Task: estimate the r²SCAN result for Al₂MoTi (Imm2) (remark: doubtful: the average over energy may be far from the value at the Fermi level itself, and can even change the other way).
Answer: mean density of states in a window of roughly ±0.2 eV centred on E_F 0.658 states/eV per atom

Q: What does r²SCAN give for ordered Sn₀.₅Si₀.₅O₂ (Cmmm)?
A: The volume per atom is 9.9 Å^3/atom.

Q: What does r²SCAN give for CrSr₂N₃ (P1̄)?
A: The calculated width of the largest electronic gap close to E_F is 0.935 eV and the calculated energy separation between the highest filled and lowest empty states is 0.935 eV.

Task: estimate the r²SCAN result for W₂NbZrN₄(112̄0) surface (P6̄m2) (4.4-Å-thick slab).
Answer: calculated bandgap energy 0.00 eV

Q: What does GLLB-SC give for CdGeBr₄ (C2/m) (remark: doubtful)?
A: The hole conductivity effective mass (directional harmonic mean) is 1.375 m₀.

Task: estimate the r²SCAN result for a neutral Ir vacancy (next to 10 Ir and 2 W) in Ir₇W (Fm3̄m) (32-atom simulation cell).
Answer: mean outward displacement of first-shell atoms from the defect site -0.028 Å and maximum host-atom displacement Δr_max 0.079 Å

Task: estimate the PET-OMAD-S (machine-learned potential) result for Zn₄C₄PN₇ (P1).
Answer: bulk modulus B 66 GPa

Task: estimate the r²SCAN-L result for a neutral Sn-on-Au antisite defect in SnZnAu₂Sr (I4̄m2) (25-atom cell, μ_i = μ_i(pure element)) (remark: doubtful: it includes the strain energy of another functional's geometry).
Answer: defect formation energy 0.48 eV

Task: estimate the r²SCAN+rVV10 result for a neutral Mn-on-Zn antisite (6-fold site) in MnZn2WO6 (R3) (40-atom cell, from the pure elements) (remark: not the ground state; doubtful: it includes the strain energy of another functional's geometry).
Answer: defect formation energy -0.89 eV

Task: estimate the HSE06 result for a neutral Ga-on-Al antisite defect (4-fold site) in ordered YZn₂Ga₀.₅Al₁.₅ (P4̄m2) (30-atom simulation cell).
Answer: mean density of states in a window of roughly ±0.4 eV centred on E_F 0.233 states/eV per atom

Q: What does r²SCAN give for Al₂Cu₃Au₂(001) surface (C2/m) (18.9-Å-thick slab)?
A: The average nearest-neighbor distance ⟨d_NN⟩ is 2.563 Å, the film thickness (nucleus to nucleus) is 17.43 Å and the shortest interatomic distance is 2.496 Å.

Q: What does HSE06 give for Ge₃Se₄(010) surface (C2/m) (5.6-Å-thick slab)?
A: The calculated bandgap energy is 0.55 eV.

Task: estimate the HISS result for a (0001) surface slab of Nb₅Ta₂ (~13 Å thick ({111} of the parent cubic lattice)).
Answer: mean density of states in a window of roughly ±0.2 eV centred on E_F 0.994 states/eV per atom

Task: estimate the PBEsol result for substitutional Ru on the Co site in Ga₆CoBa (P4/mmm) (1 out of 4).
Answer: mean density of states in a window of roughly ±0.4 eV centred on E_F 0.491 states/eV per atom

Task: estimate the r²SCAN result for substitutional Ga on the Sn site in Sn₂Ag₅Au₅ (C2/m) (1 out of 6).
Answer: substitution energy -0.08 eV

Q: What does r²SCAN give for the (100) surface of Hf4TiN5 (I4/m) (7.0 Å film)?
A: The mean density of states in a window of roughly ±0.2 eV centred on E_F is 0.425 states/eV per atom.

Q: What does r²SCAN give for ordered Hf₀.₅Zr₁.₅S₃(010) surface (C2/m) (5.3-Å-thick slab)?
A: The mean density of states in a window of roughly ±0.2 eV centred on E_F is 0.438 states/eV per atom.

Task: estimate the optB88-vdW result for substitutional Cl on the S site (site 4 of 7) in TaHf₃S₇Se (P3m1) (1 out of 28) (remark: doubtful: it includes the strain energy of another functional's geometry).
Answer: substitution energy -0.53 eV

Q: What does EAM (force field) give for the (10-10) surface of PdNi3 (R-3m) (5.9 Å film)?
A: The specific surface energy is 1.77 J/m^2.

Task: estimate the r²SCAN result for a neutral Zr vacancy (17-fold site) in Zr₅Ge₃O (P6₃/mcm) (36-atom simulation cell).
Answer: maximum host-atom displacement Δr_max 0.173 Å

Task: estimate the r²SCAN+SOC result for Li10Ga2SeS7 (Cm) (close pair) (remark: doubtful: it includes the strain energy of another functional's geometry).
Answer: binding energy E_b of the defect pair (negative for attraction) -0.029 eV

Q: What does LDA give for a sheet of Hf2VS4Se2 (C2/m) (2 layers)?
A: The work function φ is 5.99 eV.

Q: What does r²SCAN give for In₃Pd₂PtY₃(101̄0) surface (P6̄2m) (19.7-Å-thick slab) (remark: doubtful)?
A: The mean density of states in a window of roughly ±0.2 eV centred on E_F is 0.680 states/eV per atom.

Task: estimate the r²SCAN result for substitutional Mg on the Li site in ordered K₂.₅Li₀.₅Sb (R3̄m) (1 out of 4).
Answer: a-axis length 6.029 Å, c 29.39 Å, average of the 2 shortest interatomic distances from the doping site 2.701 Å and change in average atomic volume 1.818 %

Task: estimate the r²SCAN result for substitutional Nb on the Zr site (site 2 of 2) in MoZrN₂ (R3̄) (1 out of 12).
Answer: substitution energy 0.81 eV

Q: What does PBEsol give for CoIr₂Ru (I4/mmm)?
A: The elastic stiffness coefficient c13 is 217.4 GPa, the elastic stiffness coefficient c33 is 531.6 GPa, the elastic stiffness coefficient c44 is 254.3 GPa, the VRH Poisson's ratio is 0.236, the longitudinal wave velocity of the polycrystalline aggregate is 5.939 km/s and the S-wave velocity of the polycrystalline material is 3.490 km/s.

Q: What does r²SCAN+D3(BJ)-ATM give for AlCdCuS₃(010) surface (Cm) (5.7-Å-thick slab)?
A: The conduction band minimum below the vacuum level is 3.83 eV.

Task: estimate the r²SCAN+rVV10 result for Cl substituting for S (next to 1 Re and 2 W) in a sheet of TaWReS6 (1 in 30).
Answer: net spin magnetisation per cell 1 μ_B and maximum local spin moment 0.607 μ_B

Task: estimate the HSE06 result for Sn₃Se₄(110) surface (C2/m) (7.6-Å-thick slab).
Answer: conduction band minimum below the vacuum level 4.39 eV

Q: What does HSE03+SOC give for ZnPdBaSb₂(110) surface (P4/nmm) (4.8-Å-thick slab)?
A: The work function φ is 3.47 eV.

Task: estimate the r²SCAN+D3(BJ)-ATM+SOC result for a neutral Sc-on-Ag antisite defect (next to 6 Ag and 8 Sc) in Ag₃Sc₂ (I4/mmm) (25-atom host supercell, Sc-rich regime) (remark: doubtful: it includes the strain energy of another functional's geometry).
Answer: defect formation energy 0.57 eV

Q: What does vdW-DF-C09 give for CsRbTc2F12 (R-3m)?
A: The excess enthalpy over a mechanical mixture of R3̄m CsTcF₆ and R3̄m RbTcF₆ is 0.679 meV atom⁻¹.